Calculated properties

| Compound | Space group | System | Theory | Remark | Result |
|---|---|---|---|---|---|
| LaRh6Si4 | No. 187 | As_Si defect (8-fold site), 1 in every 12 substituted | r2SCAN meta-GGA | - | density of states within about 0.4 eV of the Fermi level 0.351 states/eV per atom |
| SrMg4AgZn2 | No. 166 | Cd_Ag defect, x_Cd = 14.3% | rVV10 | - | density of states within about 0.4 eV of the Fermi level 0.449 states/eV per atom |
| Pb6S5Te | C2/m | neutral S vacancy (site 2 of 3), 36-atom cell | HSE06 hybrid DFT | - | theoretical widest gap near the Fermi level 0.615 eV; theoretical gap between filled and empty levels 0.615 eV |
| BaMg | - | (101)-oriented film, thickness ~12 Å, Ca replacing the outermost Ba atoms | r2SCAN meta-GGA | - | theoretical band gap 0.0 eV |
| Zr2AsN | - | (110)-oriented film, ≈8-Å-thick layer, film plane {100} in the underlying cubic frame, outermost As exchanged for P | rev-vdW-DF2 | doubtful | density of states within about 0.2 eV of the Fermi level 0.530 states/eV per atom |
| MgPbF6 | R-3 | (11-20) surface, 8.0 Å film | HSE12 | - | electron affinity 6.0 eV |
| HgZn4STe4 | R3m | (11-20) surface, 8.5 Å film | EV93 | - | theoretical band gap 1.7 eV |
| Hf3Mn2Fe | P4/mmm | (101) surface, 11.8 Å film | HSE06 hybrid DFT | - | theoretical band gap 0.0 eV |